Calculated properties

formula; space group; system; functional; computed bandgap [eV]
PtGeS(100) slab; Pca2_1, orthorhombic; 11.7-Å-thick slab; N12-SX; 0.45